DFT results

When TiCu2P [I41/amd, no. 141] (r2SCAN structure) is calculated with HSE06, the (ρ₀λ)_a, constant mean free path is 15.0 ×10⁻¹⁶ Ω m², the ρ₀λ product along c (constant mean free path approximation) is 27.5 ×10⁻¹⁶ Ω m² and the resistivity-mean free path product ρλ in the constant-λ approximation (from the orientationally averaged conductivity) is 17.7 ×10⁻¹⁶ Ω m².
When the gas-phase dissociative ionization e⁻ + GaCl3(NCMe) → GaCl2(NCMe) + Cl⁺ + 2 e⁻ (NCMe: acetonitrile) is calculated with r2SCAN-D4//ωB97X-D3(BJ) (remark: not checked against measurements), the thermochemical threshold Eth(0 K) is 17.40 eV.
We ran rev-vdW-DF2 on the reaction SiH3CH3* → CH3* + SiH3* on Si-terminated IrSi(011) (axes b < a < c) (remark: not checked against measurements) and found that its energy change of the surface reaction, each species adsorbed on its own is -1.53 eV.
We ran r2SCAN+rVV10 on SiCl4 adsorbed on Si(100)-(2×1) with one NH2 and one H per dimer, all NH2 on the same side of the row (coverage 0.85 per nm², intact) and found that its shortest bond from adsorbate Si to surface N is 1.99 Å and its largest Δr(Si–Cl) upon adsorption is 0.110 Å.